Calculations on the etch step (*O)SiF3 + Cl(g) → *O• + SiClF3(g) (Cl• breaking the last Si-O back bond, from the Si side; once the site has reacted with 2 HF) on α-cristobalite SiO2(101) with 4.9 × 10¹⁴ F atoms per cm² (1.63 nm² cell) with HSE06-D3(BJ)//r2SCAN+rVV10 (remark: not checked against measurements; without the halogen atom's spin-orbit coupling) yield an adsorption energy before reaction (negative if bound) of -0.17 eV, a reaction energy (from the separated reactants to the separated products) of 1.35 eV and a reaction energy (from the separated reactants to the adsorbed products, before desorption) of 0.97 eV. Calculations on the etch step (*Si)2(*SiCl)SnCl + Cl(g) → (*Si)2SnCl2 + *SiCl• (Cl• breaking the Sn-Si dimer bond, from the Sn side; Sn in place of the reacting Si atom) on Si(100)-(2×1), with one Cl on each dimer atom (1.18 nm² cell) with HSE06-D3(BJ)//r2SCAN+rVV10 (remark: not checked against measurements; without the halogen atom's spin-orbit coupling) yield an adsorption energy before reaction (negative if bound) of -0.28 eV. Calculations on the etch step (*N)ZrF3 + HCl(g) → *NH + ZrClF3(g) (HCl breaking the last Zr-N back bond; once the site has reacted with 2 HF; Zr in place of the reacting Si atom; the site also has a dative bond to *NH2) on β-Si3N4(0001) (NH2: 6.0 nm⁻², NH: 6.0 nm⁻²) (1.50 nm² cell) with rev-vdW-DF2//r2SCAN+rVV10 (remark: not checked against measurements; a lower adsorbed state, with the proton already passed, may exist) yield an adsorption energy before reaction (negative if bound) of -0.32 eV. With HSE06-D3(BJ)//r2SCAN+rVV10, we obtain for the reaction Si2H6(g) → Si2H5* + H* (dissociative adsorption) at neighbouring atoms of two dimers in one row (bare Ge and bare Ge) on clean Ge(001)-2×1 (2.56 nm² cell) (remark: not checked against measurements) an adsorption energy before reaction (negative if bound) of -0.73 eV and a reaction energy (from the separated reactants to the product) of -1.61 eV.